First-principles data

Ta2CS2 (#12)
functional: OFR2
computed bandgap: 0.00 eV